r2SCAN+U predicts that monoclinic KUCl₄ (#15) has a Bader partial charge averaged over K sites of 0.88 e, a Bader partial charge averaged over U sites of 2.06 e and a Bader partial charge averaged over Cl sites of -0.73 e.

r²SCAN gives monoclinic K₄Pb₉ (#11) a Bader partial charge averaged over K sites of 0.77 e and a Bader partial charge averaged over Pb sites of -0.34 e.

r²SCAN predicts that rhombohedral Rb₃Tl₃SnO₈ (#166) has a Bader partial charge averaged over Rb sites of 0.85 e, a Bader partial charge averaged over Tl sites of 1.54 e, a Bader partial charge averaged over Sn sites of 2.45 e and a Bader partial charge averaged over O sites of -1.20 e.

r²SCAN gives Hf3Ni4Sb4 (I-42m) a Bader partial charge averaged over Hf sites of 1.61 e, a Bader partial charge averaged over Ni sites of -0.76 e and a Bader partial charge averaged over Sb sites of -0.45 e.

r²SCAN gives hexagonal Hf₂Ta₃Ir (#194) a Bader partial charge averaged over Hf sites of 1.34 e, a Bader partial charge averaged over Ta sites of -0.09 e and a Bader partial charge averaged over Ir sites of -2.40 e.

r²SCAN gives MgTiRhGa (F-43m) a Bader partial charge averaged over Mg sites of 1.56 e, a Bader partial charge averaged over Ti sites of 1.16 e, a Bader partial charge averaged over Rh sites of -2.07 e and a Bader partial charge averaged over Ga sites of -0.64 e.

r²SCAN gives triclinic ordered Sr₀.₅Ca₀.₅AlSiN₃ (#1) a Bader partial charge averaged over Sr sites of 1.49 e, a Bader partial charge averaged over Ca sites of 1.51 e, a Bader partial charge averaged over Al sites of 2.49 e, a Bader partial charge averaged over Si sites of 3.16 e and a Bader partial charge averaged over N sites of -2.38 e.

r²SCAN predicts that orthorhombic Sr₂Au₅Al₃ (#72) has a Bader partial charge averaged over Sr sites of 1.45 e, a Bader partial charge averaged over Au sites of -1.56 e and a Bader partial charge averaged over Al sites of 1.63 e.

r²SCAN predicts that hexagonal Sc₃RhPdGa₃Ge (#174) has a Bader partial charge averaged over Sc sites of 1.59 e, a Bader partial charge averaged over Rh sites of -1.40 e, a Bader partial charge averaged over Pd sites of -1.64 e, a Bader partial charge averaged over Ga sites of -0.06 e and a Bader partial charge averaged over Ge sites of -1.54 e.

r2SCAN+rVV10 gives monoclinic Ag₂VF₈ (#12) a Bader partial charge averaged over Ag sites of 1.12 e, a Bader partial charge averaged over V sites of 2.61 e and a Bader partial charge averaged over F sites of -0.61 e.

r2SCAN+rVV10 predicts that C10H28Cl2N2O2S2 (P-1) has a Bader partial charge averaged over C sites of -0.02 e, a Bader partial charge averaged over H sites of 0.15 e, a Bader partial charge averaged over O sites of -1.35 e, a Bader partial charge averaged over N sites of -1.17 e, a Bader partial charge averaged over S sites of 1.27 e and a Bader partial charge averaged over Cl sites of -0.78 e.

r²SCAN predicts that trigonal Sr₃ZnTc₂O₉ (#164) has a Bader partial charge averaged over Sr sites of 1.65 e, a Bader partial charge averaged over Zn sites of 1.43 e, a Bader partial charge averaged over Tc sites of 2.31 e and a Bader partial charge averaged over O sites of -1.22 e.